First-principles data

crystal; space group; method; mean distance from Se to its 22 nearest neighbours [Å]
O4 Se1 Te1 Y4; Cmmm, no. 65; GGA-PBE; 3.647